MoS2 nanosheet one layer thick, carrying 5.7 O adatoms per square nanometre, 1.40 nm² surface cell; RPBE//r2SCAN+rVV10 (remark: a rebuilt layer, which a real surface needn't reach); E_vac(modified) − E_vac(unmodified), each relative to the potential deep in the slab: 1.70 eV
Nb [Im-3m]; r2SCAN + Boltzmann transport (remark: the phonons aren't converged; the mean free path is too short for Boltzmann transport to be reliable); intrinsic (phonon-limited) resistivity ρ at 295 K: 19.6 micro-ohm cm; intrinsic (phonon-limited) resistivity ρ at 373 K: 24.9 micro-ohm cm; intrinsic (phonon-limited) resistivity ρ at 673 K: 44.2 micro-ohm cm
gaseous WCp(CO)(NO), name: carbonyl(cyclopentadienyl)(nitrosyl)tungsten; ωB97M-V without VV10//ωB97X-D3(BJ) (remark: not checked against measurements; a ground state's spin is unsure); orientationally averaged static electronic polarizability: 18.8 Å^3
aqueous cleavage of the Hf-N bond of Hf(NH2)3-NHHf(NH2)3 (a cluster model of a nitrogen-rich nitride of Hf) by H2O2 (keeping its O-O bond), with 3 more explicit water molecules and 1 mol dm⁻³ etchant, entering group attaches to the metal first, not the most favourable route found; ωB97M-V/C-PCM//B3LYP-D4 (remark: this method missed its lab check; the metal has fewer neighbors than in many solids, so may react far more easily than its film; the metal may hold too few waters; ωB97M-V's barriers on metals are below measured ones; forms with a further bridge, which can be much lower, were left out); Gibbs free energy of activation ΔG‡ at 25 °C for the greatest climb from the reactants or any previously reached minimum: 71.1 kJ mol⁻¹
cyclo[C(CH2CH3)(O)CHCHCHCH]* → cyclo[C(CH2CH3)(O)CHCCHCH]* + H* on Rh(211); rev-vdW-DF2 (remark: not checked against measurements); reaction energy with each species adsorbed separately: 0.21 eV
(32-52)-twin boundary in WC-prototype MoP; PBEsol (remark: not checked against measurements); specific grain boundary energy: 1.694 J m⁻²
amorphous ternary oxide containing indium and zinc in a mole ratio of 1 to 3, O atom (bonded to 1 In and 2 Zn; to 2 In and 2 Zn without the defect; 2.83 Å from the defect) at an O vacancy (charge +2; the missing O was bonded to 4 Zn; nearest metals Zn at 2.4 Å, Zn at 2.5 Å, Zn at 2.6 Å, Zn at 2.6 Å and Zn at 3.3 Å); HSE06 on r2SCAN geometries (remark: such values missed their lab check; a learned potential made the glass; includes a lasting rearrangement of the glass); oxygen-17 quadrupolar coupling C_Q: 3.70 MHz
the gas-phase dissociative ionization e⁻ + Sb(vinyl)2 → Sb(vinyl)⁺ + C2H3 + 2 e⁻; ωB97M-V//ωB97X-D3(BJ) (remark: not checked against measurements); reaction threshold energy from thermochemistry at 0 K: 10.52 eV
dissociative electron attachment to gas-phase CF3OCH3 forming OCH3⁻ and CF3, parent molecule: methyl trifluoromethyl ether; ωB97M-V//ωB97X-D3(BJ) (remark: not checked against measurements); reaction threshold energy from thermochemistry at 0 K: 3.00 eV
gas-phase ion-pair formation e⁻ + CoCp(CO)(PH3) → Co(CO)(PH3)⁺ + Cp⁻ + e⁻; PBE0-D3(BJ)//ωB97X-D3(BJ) (remark: not checked against measurements); reaction threshold energy from thermochemistry at 0 K: 7.51 eV
amorphous In-Ga-Zn oxide (In:Ga:Zn = 4:2:3), Ga atom (bonded to 6 O; to 5 O without the defect; 3.86 Å from the defect) at interstitial H (charge -1; as H on metal; nearest metals Zn at 1.6 Å, Zn at 2.0 Å, Ga at 2.5 Å, In at 3.2 Å and In at 3.2 Å); r²SCAN (remark: such values missed their lab check; a learned potential made the glass; usually not the lowest form at this charge); ⁷¹Ga quadrupolar coupling constant C_Q: 20.2 MHz; electric field gradient asymmetry parameter: 0.06
an interstitial N2 molecule in amorphous Ga2O3, at a site beside a void where it rests at charge 0 as an N2 molecule, with N bonded to no metal, and N bonded to no metal, Fermi level at the conduction band minimum, against N2 gas; DD-PBE0 (remark: a learned potential made the glass; not checked against measurements; without dispersion; one site in one model); E_form, charge state 0: 0.67 eV
alpha-quartz silica [P3221], rhenium substituting for silicon (ReSi); HSE06 (remark: spin-orbit coupling matters here, and is left out; less sure for a partly filled d or f shell; the host's gap may be too narrow); (2-/-) thermodynamic transition level above the valence band edge: 6.55 eV; (2-/-) thermodynamic transition level below the conduction band edge: 1.28 eV
*CH3CH(CH3)CH2CH(CH3)CH3 → *CH3CH(CH3)CH2C(CH3)CH3 + *H over Ru(0001); harmonic transition-state theory on optB88-vdW//rev-vdW-DF2 (remark: the same calculation in rev-vdW-DF2 missed its lab check on barriers); log10 k_fwd (s⁻¹) at 200 °C: 3.7; log10 k_fwd (s⁻¹) at 300 °C: 5.2; log10 k_fwd (s⁻¹) at 400 °C: 6.3; log10 of the site-normalized backward rate constant in s⁻¹ at unit coverages, 300 °C: 6.8; log10 of the reactive sticking coefficient at 300 °C: -3.3
thermal ALD of Ni2Si on Ni-terminated δ-Ni2Si(100) (axes b < a < c) from Ni(CH2CHCH2)Cp, then SiH3Cl, doses: 10 Pa for 2 s then 100 Pa for 10 s, with 5 s purges; a mean-field microkinetic model on RPBE//rev-vdW-DF2 (worse than guessing on published processes) (remark: this model missed its lab check; growth from the precursor alone may be false; the precursor already loosens a ligand as it lands; the model has no sink for the precursor's carbon, so any that stays limits growth; saturation is unsure, as dense layers rebuild the surface; no growth of Ni2Si, with solid C favoured; that may be false, as this functional puts deposition too far uphill); net growth per cycle (GPC) of Ni at 200 °C: 0.00 atoms/nm²; net growth per cycle (GPC) of Si at 200 °C: 0.00 atoms/nm²; net growth per cycle (GPC) of Ni at 300 °C: 0.00 atoms/nm²; net growth per cycle (GPC) of Si at 300 °C: 0.00 atoms/nm²; net growth per cycle (GPC) of Ni at 400 °C: 0.00 atoms/nm²; net growth per cycle (GPC) of Si at 400 °C: 0.00 atoms/nm²
Si-terminated NbSi2(10-12) surface with one Si atom at 4.1 Å depth replaced by W; BEEF-vdW on rescaled rev-vdW-DF2 geometries (remark: the same calculation in rev-vdW-DF2 missed its lab check on pure metals); formation energy of substitutional W on the Si site (referenced to the elemental solids): 2.41 eV
zinc blende aluminum phosphide [F-43m], gallium substituting for aluminum (GaAl); DD-RSH-CAM; single stable charge state of the dopant: 0.00 e
hydroxyl-covered monoclinic HfO2(-111) with OH densities of 2.3 nm⁻² (terminal) and 2.3 nm⁻² (bridging), surface Hf atom (bonded to 6 O, and to C of the adsorbate; 1.9 Å below the adsorbate-free surface's top heavy atom) beside intact adsorbed GaEt3, θ = 0.76 nm⁻²; HSE06 ΔSCF on r2SCAN+rVV10 geometries (remark: its lab check passed, but had no case like this; its calibration, in a metal, may not carry over; less sure for a transition metal in a compound); Hf 4f7/2 XPS peak position on a binding-energy scale zeroed at the adsorbate-free surface's vacuum level and calibrated with one measured line: 21.48 eV
isolated slab with 6 metal-atom layers built from bulk ferroelectric Pca21 Hf0.5Zr0.5O2 in the (010) orientation, P ∥ c, alternating Hf/Zr planes, ε_biaxial = +1.5%, clean; r2SCAN+rVV10 (remark: not checked against measurements; it may have no barrier to the lower form; only metastable; the k-mesh can miss a band edge); mean IE of the two faces: 7.40 eV; electron affinity referenced to the mean vacuum level of the two surfaces: 3.32 eV; calculated E_g (counting any surface states): 4.08 eV
anatase titanium dioxide [I41/amd], lead substituting for titanium (PbTi); r²SCAN (remark: this charge state isn't settled); Q_Bader(Pb), q = +4: 2.20 e; Q_Bader(Pb), q = +3: 2.21 e; Q_Bader(Pb), q = +1: 2.28 e; Q_Bader(Pb), q = 0: 2.31 e; Q_Bader(Pb), q = -2: 1.57 e
wurtzite ZnO with Li on 16.7% of the cation sites and B on 16.7% of the cation sites, stress-free, one quasi-random Zn32Li8B8O48 cell, uniform polarization reversal through the layered hexagonal structure; HSE06 on r2SCAN+rVV10 geometries (remark: not checked against measurements); activation barrier for ferroelectric switching: 173.9 meV per formula unit
Ru2Al3 [I4/mmm], Cl migration by the interstitial mechanism, in the fastest direction, within the (001) plane; r2SCAN + harmonic transition-state theory (remark: not checked against measurements; most of the impurity would be trapped at vacancies, so a measured diffusivity would be lower; reaching this path from the most stable site may cost more); log10 of the diffusion coefficient in m²/s at 100 °C: -30.0; log10 of the diffusion coefficient in m²/s at 400 °C: -19.5; log10 of the diffusion coefficient in m²/s at 800 °C: -14.6; Arrhenius activation energy E_a of diffusion at 400 °C: 1.76 eV; log10 of the diffusion pre-exponential factor D_0 (m²/s) at 400 °C: -6.3
H2O2/CoSi2(111), clean surface, Si-Co-Si trilayer termination, coverage 0.91 per nm², reacted: split into OH (on Si) and OH (on Co and Si), 1 O-O bond opened; RPBE (remark: not checked against measurements; other products may be lower); reactive adsorption energy from the gas (negative if exothermic): -4.55 eV
TiO2 (anatase), P41212 structure, (001) film constrained to the SrRuO3 lattice; r2SCAN+rVV10 (remark: not checked against measurements); average bond length d_av of Ti: 1.958 angstrom; shortest bond distance involving titanium: 1.904 angstrom; effective number of nearest neighbors around Ti: 5.8; maximum displacement d_max of Ti from its ideal site: 0.15 angstrom; maximum displacement d_max of O from its ideal site: 0.06 angstrom
amorphous InGaZnO_x (In/Ga/Zn molar ratio 2/1/2), O atom (bonded to 2 In and 2 Zn; 3.73 Å from the defect) at interstitial H (charge +1; as a hydroxyl; nearest metals In at 2.5 Å, In at 2.7 Å, In at 2.8 Å, Zn at 2.8 Å and In at 2.9 Å); LAK on r2SCAN geometries (remark: such values missed their lab check; a learned potential made the glass; includes a lasting rearrangement of the glass); oxygen-17 quadrupolar coupling C_Q: -1.12 MHz
Cl-capped Si(111) with Cl bonded 1:1 to the top-layer Si atoms, C atom (in CH3; bonded to 3 H, and to Si of the surface) of reacted AlMe3 (split into C2H6AlCl (with Cl from the slab, with no bond to the surface) and CH3 (on Si)), θ = 0.87 nm⁻²; r2SCAN on r2SCAN+rVV10 geometries (remark: other products may be lower); ground-state partial charge on C from Bader analysis: -0.86 e; QTAIM charge of C in the presence of the core hole, including the hole's charge: -1.47 e; Bader electron gain ΔN of the adsorbate in response to core ionization (overestimates the transferred charge): 0.32
isolated neutral Cd–W atom pair, for the lowest-energy unrestricted determinant found; scalar-relativistic r2SCAN; number of spin-up minus spin-down electrons with the atoms 1.6 Å apart: 4; number of spin-up minus spin-down electrons with the atoms 1.8 Å apart: 6; number of spin-up minus spin-down electrons with the atoms 2 Å apart: 6; number of spin-up minus spin-down electrons with the atoms 2.2 Å apart: 6; number of spin-up minus spin-down electrons with the atoms 2.4 Å apart: 6; number of spin-up minus spin-down electrons with the atoms 2.6 Å apart: 6
nitrogen incorporated in place of oxygen in an amorphous Ga-Zn-O network (Ga-to-Zn ratio of 1 to 1), O site with d(O–Ga) = 1.91 Å and d(O–Zn) = 1.98, 2.00, 2.02 Å in the defect-free cell; DD-PBE0 (remark: a learned potential made the glass; not checked against measurements, and a related check on crystals missed; a single hole may be bound too weakly; one site in one model); (0/+) thermodynamic transition level below the conduction band edge: 1.23 eV; (-/0) thermodynamic transition level below the conduction band edge: 1.57 eV; (0/+) thermodynamic transition level above the valence band edge: 2.58 eV; (-/0) thermodynamic transition level above the valence band edge: 2.25 eV
elementary step CNH* → NH* + C* on NiSi(111) with mixed Ni/Si termination; harmonic transition-state theory on optB88-vdW//rev-vdW-DF2 (remark: the same calculation in rev-vdW-DF2 missed its lab check on barriers); log10 k_fwd (s⁻¹) at 200 °C: -1.6; log10 k_fwd (s⁻¹) at 300 °C: 1.0; log10 k_fwd (s⁻¹) at 400 °C: 2.8
N_O in amorphous In-Ga-Zn-O (In:Ga:Zn = 1:2:1), at an O site with original bond lengths of 1.82 and 1.87 Å (Ga–O) and 2.08 Å (In–O), E_F at the CBM, relative to ½N2 and ½O2; HSE06 (relaxed in HSE06) (remark: a learned potential made the glass; not checked against measurements, and a related check on crystals missed; one site in one model); E_form, charge state +1: 6.22 eV; E_form, charge state 0: 4.60 eV; E_form, charge state -1: 3.93 eV
trivanadium silicide [Pm-3n], randomly located silicon vacancy defects (V_Si), defect-to-lattice-site ratio 6.2:100, corresponding to 25% of the silicon positions; LDA on PBEsol geometries (remark: many defects may have changed form on relaxing); electronic density of states at the Fermi energy, N(E_F): 1.2 states/(eV atom)
the reaction SiCl3CH2CHCH2* → SiCl2CH2CHCH2* + Cl* on Si-terminated IrSi(011) (axes b < a < c); harmonic transition-state theory on RPBE//rev-vdW-DF2; log10 k_fwd (s⁻¹) at 200 °C: -1.5; log10 k_fwd (s⁻¹) at 300 °C: 0.9; log10 k_fwd (s⁻¹) at 400 °C: 2.6; log10 of the site-normalized backward rate constant in s⁻¹ at unit coverages, 300 °C: -9.9; log10 of the reactive sticking coefficient at 300 °C: -18.0